Simulation summary

[LAK ΔSCF on r2SCAN geometries] InGaZnO4 (amorphous), O atom (neighbours Zn at 1.89 Å (which has 4 O), In at 2.14 Å (6 O), Zn at 2.20 Å (5 O), In at 2.21 Å (6 O)), undefected host, quenched structure no. 3 (remark: not checked against measurements; a learned potential made the glass): core-electron binding energy shift ΔCEBE of O 1s from the O mean in the defect-free film = -0.70 eV
[PBEsol ΔSCF on r2SCAN+rVV10 geometries] α-cristobalite SiO2(101) with 4.9 single silanols per nm², O atom (in C6H15O3Si; bonded to C and Si; accepting an H bond from O; one of 3 alike) of the adsorbed product of the step O-H* + Si(OEt)4 → O-Si(OEt)3* + EtOH, coverage 0.61 per nm² (remark: not checked against measurements; the product may have lower forms): O 1s core-level shift relative to O bonded to C and Si in gas-phase TEOS = 0.55 eV
[HSE06 ΔSCF on r2SCAN geometries] In2O3 (amorphous), O atom (neighbours In at 2.06 Å (which has 6 O), In at 2.09 Å (5 O), In at 2.09 Å (5 O); 2.43 Å from the defect) at an O vacancy holding two H (charge 0; as two H on metals; the missing O was bonded to 4 In; nearest metals In at 1.8 Å, In at 2.4 Å, In at 2.5 Å, In at 3.1 Å and In at 3.7 Å) (remark: not checked against measurements; a learned potential made the glass): core-electron binding energy shift ΔCEBE of O 1s from the O mean in the defect-free film = -0.16 eV
[r2SCAN ΔSCF] alpha-Al2O3 in R-3c, Sn on Al's site, charge -1, atom: O with 3 Al at 1.79 to 1.89 Å, 1 Sn at 2.16 Å and 1 O at 2.29 Å, 2.2 Å from the defect (remark: such values missed their lab check): O 1s binding energy shift with respect to the pristine bulk = -1.44 eV, initial-state O 1s binding-energy shift with respect to the pristine crystal = -1.12 eV, ΔE_B(O 1s) due to final-state effects (vs. the pristine host) = -0.32 eV
[PBEsol ΔSCF on r2SCAN+rVV10 geometries] clean TiN(100) surface, O atom (bonded to S, and to Ti of the surface) of intact adsorbed MeSO3H, coverage 0.86 × 10¹⁴ cm⁻² (remark: not checked against measurements; at best metastable, as a reacted form is lower): core-level O 1s binding-energy shift (relative to O bonded to S in gaseous MeSO3H, after adding the adsorbate-free surface's work function) = -1.57 eV
[HSE06 ΔSCF on r2SCAN geometries] wurtzite BeO in P63mc, vacancy of O next to a vacancy of O, charge 0, atom: O with 4 Be at 1.64 to 1.66 Å, 2.7 Å from the defect (remark: such values missed their lab check): O 1s binding energy shift with respect to the pristine bulk = -0.13 eV
[HSE06 ΔSCF on r2SCAN geometries] amorphous InGaZnO_x (In/Ga/Zn molar ratio 1/1/2), O atom (neighbours Zn at 1.88 Å (which has 4 O), Zn at 2.04 Å (4 O), In at 2.12 Å (6 O), Zn at 2.14 Å (5 O)), undefected host, quenched structure no. 6 (remark: not checked against measurements; a learned potential made the glass): core-electron binding energy shift ΔCEBE of O 1s from the O mean in the defect-free film = 0.02 eV
[HSE06 ΔSCF on r2SCAN+rVV10 geometries] bare AlN(10-10), O atom (bonded to H and C, and to Al of the surface) of intact adsorbed acetylacetone (enol), coverage 1.08 per nm² (remark: not checked against measurements; at best metastable, as a reacted form is lower): core-level O 1s binding-energy shift (relative to O bonded to H and C in gaseous Hacac) = 0.21 eV
[r2SCAN ΔSCF] amorphous Ga2O3, O atom (neighbours Ga at 1.94 Å (which has 5 O), Ga at 2.01 Å (5 O), Ga at 2.04 Å (6 O), Ga at 2.04 Å (5 O)), defect-free, quenched sample 4 (remark: not checked against measurements; a learned potential made the glass): core-electron binding energy shift ΔCEBE of O 1s from the O mean in the defect-free film = -0.19 eV
[PBEsol ΔSCF on HSE06 geometries] interface model of orthorhombic HfO2(100) on a-SiO2, O atom (bonded to 2 Si at 1.67 to 1.71 Å and 2 Hf at 2.47 to 2.52 Å; 0.3 Å into the amorphous SiO2 from the interface) in a stack (remark: atoms' shifts narrowly missed their lab check; one small model of the interface; includes this model's interface dipole): O 1s CLS (ref. mean BE inside o-HfO2) = 2.38 eV, initial-state part of the O 1s shift (relative to the mean line inside the orthorhombic HfO2) = 1.44 eV, final-state (screening) part of the O 1s shift (relative to the mean line inside the orthorhombic HfO2) = 0.94 eV
[r2SCAN ΔSCF] amorphous InGaZnO_x (In/Ga/Zn molar ratio 4/2/3), O atom (neighbours Ga at 1.80 Å (which has 4 O), In at 2.04 Å (5 O), In at 2.29 Å (6 O); 2.56 Å from the defect) at an O vacancy holding one H (charge -1; as H on metal; the missing O was bonded to 3 In; nearest metals In at 1.7 Å, In at 2.1 Å, In at 2.3 Å, Ga at 3.0 Å and Zn at 3.1 Å) (remark: not checked against measurements; a learned potential made the glass; it may ionize in a larger cell; metals trap two of the electrons, and in HSE06 such forms are almost never as stable as charge +1; without the cell's charged background, about 0.2 eV higher per unit of positive charge): core-electron binding energy shift ΔCEBE of O 1s from the O mean in the defect-free film = -0.25 eV